Calculated properties

r²SCAN+rVV10 gives monoclinic ordered In₀.₅Ga₀.₅S (C2/c) a calculated density of 4.35 g/cm³ and a cohesive energy of 3.62 eV/atom.
r2SCAN predicts that orthorhombic CaInAl (Pnma) has a solar absorptance of a flat surface of 42 %, a plasmonic figure of merit −ε′/ε″ at 350 nm of 0.80, an optical reflectivity at a wavelength of 350 nm of 65 %, a visible light transmittance of a film 10 nm thick of 15 %, a reflectivity difference ΔR between polarisations at λ = 350 nm of 7 points and a ratio of the second-largest to the largest principal plasma energy of 0.91.
PET-OMAD predicts that half-Heusler ZrPtSn has a MLIP-predicted thermal pressure coefficient αK_T at 300 K of 3.23 MPa/K.
PBEsol predicts that hexagonal RhPdSi (P6̄2m) (wavelength: 633, thickness: 10) has a chroma C* of 2, a solar absorptance of a flat surface of 43 %, a visible light transmittance of a film 10 nm thick of 29 %, a photon-energy span of the hyperbolic band of 0.00 eV, a reflectivity difference ΔR between polarisations at λ = 633 nm of 7 points and a ⟨σ_abs⟩/V over the 400–700 nm band for a small sphere in H₂O of 17.4 μm² per μm³.
r²SCAN+rVV10 predicts that β-lithium metatitanate has an electron effective mass of 2.16 m0.
LDA predicts that hexagonal WRu₂B₅ (P6̄m2) has an absorption length at 30.4 nm (TDDFT) of 23.3 nm, an absorption length at 58.4 nm (TDDFT) of 5.4 nm, a 30.4 nm reflectivity calculated with time-dependent DFT of 0.94 % and a 58.4 nm reflectivity calculated with time-dependent DFT of 41.9 %.
HSE06 predicts that cubic RbTl₃Br₄ (Pm3̄m) has a calculated direct band gap of 2.79 eV.
HSE06 gives tetragonal Ta₂O₃F₄ (P4/m) a V/N of 17 Å3/atom.
r²SCAN+U predicts that tetragonal K₂NiFeO₄ (I4̄) has a minimum zone-centre optical phonon frequency over the two magnetic orderings of 81 cm⁻¹ and a spin-phonon shift Δω_s-ph at q = 0 of 62 cm⁻¹.
r2SCAN gives L12 PdAu₃ a V/N of 17 Å3/atom.
PBEsol, for the best-conducting or the mean polarisation gives rhombohedral Li₂Cd₂Zn (R3̄m) (wavelength: 250, thickness: 10) a lowest plasmon energy (best-conducting or mean polarization) of 9.43 eV.
rev-vdW-DF2 predicts that Ge2ICl7 (R3m) has a formation energy from the elements of -0.9 eV/atom.
r²SCAN, of the electrons alone, at long wavelengths gives KSbP2Se6 (P21) a linear birefringence of 0.388 and a RI of 2.731.
r2SCAN predicts that orthorhombic BaNi₂Ge (Pnma) has a calculated density of 7.17 g/cm³, a decomposition energy (negative if stable) of 185 meV/atom, a cohesive energy of 4.03 eV/atom and a density of states at the Fermi level of 0.49 per eV per atom.
r²SCAN+rVV10 gives orthorhombic YGaO (Cmcm) a width of the transparency window above the lowest plasmon of 0.36 eV, a photon-energy span of the hyperbolic band of 2.01 eV, a chroma C* of 12, a lightness L* of 69, an a* of 5 and a color coordinate b* of 11.
r²SCAN+rVV10, from the optical spectrum gives rhombohedral Li₂Ca₅Hf₁₀N₁₆ (R3̄m) a plasma frequency ω_p of the free electrons of 3.60 eV.